Computed values

DFT (LDA) gives a sheet of FeOCl-type zirconium nitride chloride (2 layers) a me* of 0.32 m₀.
DFT (r2SCAN) gives a (110) film of TaNbVW (about 11 Å thick) a work function Φ of 4.77 eV.
DFT-PBEsol predicts that MnRhCoGa (No. 216) (remark: without LO-TO splitting) has a highest phonon wavenumber at q = 0 (without LO–TO splitting) of 248 cm⁻¹.
DFT (LDA) predicts that the (100) surface plane of BaCoSi2 (No. 59) (7.7 Å film) (remark: doubtful: it includes the strain energy of another functional's geometry) has a surface energy σ of 1.42 J/m2.
PBEsol+D3 predicts that a neutral arsenic monovacancy (site 3 of 4) in In2PAs (No. 8) (32-atom cell, from the pure elements) (remark: doubtful: it includes the strain energy of another functional's geometry) has a formation enthalpy of 2.65 eV.
r2SCAN+SOC gives Br substituting for Te (site 1 of 2) in Cd2Hg2SeTe3 (Pmm2) (1 in 12) (remark: doubtful: it includes the strain energy of another functional's geometry) a substitutional energy of -0.16 eV.
DFT-PBEsol predicts that a neutral Li vacancy (site 3 of 6) in Li14MnCuO9 (P3) (25-atom cell) (remark: doubtful) has a spin polarization near EF of 57.30 % and a total spin magnetic moment of the cell of 3.003 μB.
HISS gives the (11-20) surface plane of SnGe4Se4Te (No. 160) (8.0 Å film) a computed minimum direct band gap of 1.469 eV.
DFT (LDA) gives a neutral selenium-on-sulfur antisite defect in TaW3S2Se6 (No. 187) (48-atom cell) a DOS near EF (about ±0.4 eV) of 0.192 states/eV per atom.
HISS+SOC gives the (11-20) surface plane of RaSnF6 (No. 148) (11.3 Å film) a computed minimum direct band gap of 8.628 eV.
HISS gives Pt3Ge2 (Cmcm) a DOS near EF (about ±0.4 eV) of 0.304 states/eV per atom.
DFT (r2SCAN) predicts that Ta2Ru3Co3 (No. 99) has a unit cell dimension a of 3.753 Å and a unit-cell parameter c of 7.473 Å.
DFT (r2SCAN) gives the (100) surface plane of ScZrTiAl (No. 129) (4.2 Å film) a computed band gap of 0.00 eV.
PET-OMat-S (machine-learned potential) gives a neutral indium monovacancy in Mg3NiIn3Ge2 (No. 157) (27-atom cell, from the pure elements) (remark: doubtful: it relaxed to a cell whose proportions differ from the given one's by over 8%) a formation enthalpy of 0.69 eV.
PET-OMat-S (machine-learned potential) predicts that the (100) surface plane of HfNiGe (No. 62) (9.7 Å film) has a surface energy σ of 2.09 J/m2.
SevenNet-l3i5 (machine-learned potential) gives a boron-on-carbon substitution (site 1 of 4) in Ge11SiC4 (No. 6) (1 in 8) (remark: doubtful: it relaxed to a cell whose proportions differ from the given one's by over 8%) a substitutional energy of -0.54 eV.
DFT (r2SCAN) predicts that the (001) surface plane of Ni2HfSi (No. 51) (18.1 Å film) has a work function Φ of 4.06 eV.
DFT (LDA) predicts that the (11-20) surface plane of CaScCu2Ge2 (No. 164) (4.2 Å film) has a DOS near EF (about ±0.2 eV) of 0.648 states/eV per atom.
GAM gives a neutral molybdenum monovacancy in NbV2Mo (No. 123) (32-atom cell, from the pure elements) (remark: doubtful: it includes the strain energy of another functional's geometry) a formation enthalpy of 4.83 eV.
DFT (r2SCAN) predicts that the (010) surface of IrIn2BiO8 (Cmmm) (3.5 Å film) (remark: not the ground state) has a conduction band minimum below the vacuum level of 5.47 eV.
HLE17 predicts that K2Mg2AsSb (No. 99) has a me* of 0.23 m₀.
DFT-PBEsol predicts that Cs3AgO (No. 194) has a formation energy of -0.61 eV/atom.
BLYP gives the (100) surface of BaSrSi (Pnma) (4.2 Å film) a surface energy σ of 0.32 J/m2.
DFT-PBEsol gives Pd3Ni7 (No. 12) a mean atomic volume of 11.8 A^3/atom.